Computed values

Mn3SiSe5 (space group #2); r2SCAN+rVV10; energy of formation -0.76 eV per atom